DFT results

a Si dangling bond (backed by two C and one N) with As in place of the Si near the interface of nitrided SiO2 on 4H-SiC(11-20), 0.7 Å into the 4H-SiC from interface 2 by DFT (r2SCAN) (remark: one site in one model; one charge is only metastable; the same calculation in HSE06 missed its lab check) → defect level (+1/0) above E$_V$ of 4H-SiC -0.23 eV, defect level (0/-1) above E$_V$ of 4H-SiC 3.47 eV, defect level (0/-2) above E$_V$ of 4H-SiC 3.40 eV, defect level (-1/-2) above E$_V$ of 4H-SiC 3.34 eV
interstitial O defect in the near-interface region of an Al$_2$O$_3$/4H-SiC(0001) stack, 0.4 Å into the amorphous Al2O3 from interface 2, the C face, (000-1), of 4H-SiC against Al2O3, bonded to 3 Si at charge +2, bonded to 2 Al + 1 C at charge -2 by hybrid DFT (HSE06) (remark: one site in one model; a metastable level; includes a wider rearrangement of the stack; the defect moves or rebonds away from this site; its depth differs with its charge; this method missed its lab check) → defect level (+2/+1) above E$_V$ of 4H-SiC 2.03 eV, thermodynamic charge-transition level ε(+2/+1) below the conduction-band minimum of 4H-SiC 1.11 eV, trap energy E$_T$ − E$_V$ for the +2/+1 transition, with respect to the a-Al$_2$O$_3$ valence band 4.44 eV, trap level (+2/+1) below E$_C$ of a-Al$_2$O$_3$ 0.99 eV, defect level (+1/0) above E$_V$ of 4H-SiC 1.37 eV, thermodynamic charge-transition level ε(+1/0) below the conduction-band minimum of 4H-SiC 1.76 eV